| Compound | Space group | Case | Theory | Remark | Result |
|---|---|---|---|---|---|
| α-quartz GeO$_{2}$ | - | fluorine replacing oxygen neighboring fluorine replacing oxygen, in its lowest form at each charge | hybrid DFT (HSE06) | not checked against measurements | relaxation volume of the defect with charge 0 6.1 Å³; dE_f/dε for biaxial strain in the (001) plane, tension positive, q = 0 -42 meV/%; lowest slope of formation energy vs. tensile strain among defect orientations, uniaxial stress along [100], charge 0 -27 meV/%; rate of change of the formation energy with uniaxial-stress tensile strain along [100], q = 0, highest value over orientations 4 meV/% |
| diamond cubic Si | Fd-3m | S on Si's site next to Sn on Si's site, in its lowest form at each charge | DFT (r2SCAN) | - | relaxation volume of the defect with charge 0 9.8 Å³; dE_f/dε for biaxial strain in the (001) plane, tension positive, q = 0 -75 meV/%; lowest slope of formation energy vs. tensile strain among defect orientations, uniaxial stress along [110], charge 0 -49 meV/%; rate of change of the formation energy with uniaxial-stress tensile strain along [110], q = 0, highest value over orientations -22 meV/% |
| monoclinic O$_{2}$Zr | No. 14 | nitrogen replacing oxygen neighboring germanium replacing zirconium, in its lowest form at each charge | hybrid DFT (HSE06) | not checked against measurements | ΔV$_{rel}$ (q = +1, E$_{F}$ = E$_{V}$) -0.4 Å³; defect relaxation volume in charge state +1 at E$_{F}$ = E$_{CBM}$ -1.0 Å³; dE_f/dε_∥ ((001) biaxial strain, tension positive, charge state +1, E$_{F}$ = E$_{VBM}$) 86 meV/%; ∂E$_{form}$/∂ε for [100] uniaxial loading with free lateral relaxation, tensile strain positive, charge +1, Fermi energy at the VBM 27 meV/% |
| zircon (O$_{4}$SiZr) | - | gold at an interstitial site, in the lowest form on its migration path | hybrid DFT (HSE06) | not checked against measurements | ΔV$_{rel}$ (q = +1, E$_{F}$ = E$_{V}$) 14.6 Å³; defect relaxation volume in charge state +1 at E$_{F}$ = E$_{CBM}$ 19.0 Å³ |